compound  space group  functional  result
MgNi4Sn5  C2/m  r2SCAN  imaginary part of the interband dielectric function at 0.5 eV 80; imaginary part of the interband dielectric function at 0.75 eV 56; imaginary part of the interband dielectric function at 1 eV 43; imaginary part of the interband dielectric function at 1.25 eV 36; imaginary part of the interband dielectric function at 1.5 eV 31; imaginary part of the interband dielectric function at 2 eV 20
HfTiIn2  P4/mmm  r2SCAN  imaginary part of the interband dielectric function at 0.5 eV 60; imaginary part of the interband dielectric function at 0.75 eV 30; imaginary part of the interband dielectric function at 1 eV 27; imaginary part of the interband dielectric function at 1.25 eV 23; imaginary part of the interband dielectric function at 1.5 eV 26; imaginary part of the interband dielectric function at 2 eV 18
ErCu2Si2  I4/mmm  r2SCAN  imaginary part of the interband dielectric function at 3 eV 15; imaginary part of the interband dielectric function at 5 eV 9.8
TiMnCo2  P4/mmm  r2SCAN  imaginary part of the interband dielectric function at 3 eV 25; imaginary part of the interband dielectric function at 5 eV 8.0
Sc2ZrGaO  P4/mmm  r2SCAN  imaginary part of the interband dielectric function at 3 eV 12; imaginary part of the interband dielectric function at 5 eV 6.6
Hf4CuSnC2  P-6m2  r2SCAN  imaginary part of the interband dielectric function at 0.5 eV 53; imaginary part of the interband dielectric function at 0.75 eV 41; imaginary part of the interband dielectric function at 1 eV 38; imaginary part of the interband dielectric function at 1.25 eV 33; imaginary part of the interband dielectric function at 1.5 eV 19; imaginary part of the interband dielectric function at 2 eV 14
UAuGa  P6_3/mmc  r2SCAN  imaginary part of the interband dielectric function at 3 eV 20; imaginary part of the interband dielectric function at 5 eV 8.9
LiNdSn  P6_3mc  r2SCAN  imaginary part of the interband dielectric function at 3 eV 9.1; imaginary part of the interband dielectric function at 5 eV 10
Ti4Ga2CN  P-3m1  r2SCAN  imaginary part of the interband dielectric function at 3 eV 14; imaginary part of the interband dielectric function at 5 eV 13
Ca2RuSi2  C2/m  r2SCAN  imaginary part of the interband dielectric function at 0.5 eV 34; imaginary part of the interband dielectric function at 0.75 eV 23; imaginary part of the interband dielectric function at 1 eV 15; imaginary part of the interband dielectric function at 1.25 eV 13; imaginary part of the interband dielectric function at 1.5 eV 14; imaginary part of the interband dielectric function at 2 eV 12
Lu5Si3C  P6_3/mcm  r2SCAN  imaginary part of the interband dielectric function at 3 eV 12; imaginary part of the interband dielectric function at 5 eV 7.8
YCuAuGa2  P4/nmm  r2SCAN  imaginary part of the interband dielectric function at 3 eV 9.0; imaginary part of the interband dielectric function at 5 eV 8.3
La2IrSn  Cmcm  r2SCAN  imaginary part of the interband dielectric function at 0.5 eV 51; imaginary part of the interband dielectric function at 0.75 eV 40; imaginary part of the interband dielectric function at 1 eV 27; imaginary part of the interband dielectric function at 1.25 eV 25; imaginary part of the interband dielectric function at 1.5 eV 17; imaginary part of the interband dielectric function at 2 eV 13
InNbS2  P-6m2  r2SCAN  imaginary part of the interband dielectric function at 3 eV 12; imaginary part of the interband dielectric function at 5 eV 14
La4Ir2Se  R-3m  r²SCAN+rVV10  imaginary part of the interband dielectric function at 3 eV 13; imaginary part of the interband dielectric function at 5 eV 8.5
Y4Au3Sn  Pmm2  r2SCAN  imaginary part of the interband dielectric function at 3 eV 6.5; imaginary part of the interband dielectric function at 5 eV 8.1
Sc5Pd4Cu  P4/mmm  r2SCAN  imaginary part of the interband dielectric function at 3 eV 4.8; imaginary part of the interband dielectric function at 5 eV 13
CaPd4InSn2  R-3m  r2SCAN  imaginary part of the interband dielectric function at 3 eV 11; imaginary part of the interband dielectric function at 5 eV 6.9
La3Au4Ga4  Immm  r2SCAN  imaginary part of the interband dielectric function at 0.5 eV 66; imaginary part of the interband dielectric function at 0.75 eV 44; imaginary part of the interband dielectric function at 1 eV 36; imaginary part of the interband dielectric function at 1.25 eV 25; imaginary part of the interband dielectric function at 1.5 eV 19; imaginary part of the interband dielectric function at 2 eV 13
Li2In5  P4/mbm  r2SCAN  imaginary part of the interband dielectric function at 0.5 eV 214; imaginary part of the interband dielectric function at 0.75 eV 92; imaginary part of the interband dielectric function at 1 eV 54; imaginary part of the interband dielectric function at 1.25 eV 35; imaginary part of the interband dielectric function at 1.5 eV 25; imaginary part of the interband dielectric function at 2 eV 13
La6GeAs3P2  C2/m  r²SCAN+rVV10  imaginary part of the interband dielectric function at 3 eV 7.3; imaginary part of the interband dielectric function at 5 eV 7.2
NbW5Mo4  P4/mmm  r2SCAN  imaginary part of the interband dielectric function at 0.5 eV 60; imaginary part of the interband dielectric function at 0.75 eV 31; imaginary part of the interband dielectric function at 1 eV 28; imaginary part of the interband dielectric function at 1.25 eV 27; imaginary part of the interband dielectric function at 1.5 eV 29; imaginary part of the interband dielectric function at 2 eV 27
Os4Al13  C2/m  r2SCAN  imaginary part of the interband dielectric function at 0.5 eV 26; imaginary part of the interband dielectric function at 0.75 eV 17; imaginary part of the interband dielectric function at 1 eV 8.7; imaginary part of the interband dielectric function at 1.25 eV 7.5; imaginary part of the interband dielectric function at 1.5 eV 8.2; imaginary part of the interband dielectric function at 2 eV 8.1
Tl2PdSe2  Pbam  r²SCAN+rVV10  imaginary part of the interband dielectric function at 3 eV 12; imaginary part of the interband dielectric function at 5 eV 7.3